We ran r²SCAN on GaPd$_8$Sb$_2$ (C2/m, #12) and found that its bare Drude plasma energy is 4.52 eV, its minimum unscreened plasma energy over polarizations is 3.72 eV, its energy of the lowest plasmon mode is 13.13 eV, its LSPR quality factor −ε′/ε″ (λ = 633 nm) is 0.30, its fraction of incident sunlight absorbed by an opaque specimen is 38 % and its luminous transmittance T$_{lum}$ for a 10 nm thin film is 28 %. When C$_4$H$_{10}$CaN$_2$O$_5$ (P$\bar{1}$, #2) is calculated with r²SCAN+rVV10, the electron effective mass m$_n$* (density of states) is 6.6 m_e, the 300 K effective density of conduction-band states N$_C$ is 4.3e+20 cm⁻³, the energy separation between the two lowest conduction bands is 0.16 eV, the effective mass of a hole (m*$_h$) is 4.5 m_e, the m$_{dh}$* is 4.4 m_e and the effective density of states in the valence band at room temperature is 2.3e+20 cm⁻³.